Calculated properties

HSE06+SOC gives a vanadium-for-Cd substitution in rock-salt CdS (Fm-3m) (12.5% V-doped) a calculated E_gap (HOMO-LUMO) of 0.787 eV, a M_tot per cell of 2.999 μ_B, a highest spin moment of any atom of 2.651 μ_B and a largest absolute orbital contribution to an atom's magnetic moment of 0.067 μ_B.

HSE06 hybrid DFT predicts that a neutral Sr vacancy (3-fold site) in Sr2HgPBi (P21/m) (30-atom cell) has a calculated E_gap (HOMO-LUMO) of 0.000 eV.